When Te replacing Y in YTa3N6 (space group P21/m, #11) is calculated with a hydrogen-like model (on r2SCAN's band mass) (remark: a hydrogen-like estimate), the defect's donor level, below the conduction-band bottom is 0.00 eV and the defect's deepest level, from the nearer band edge is 0.00 eV.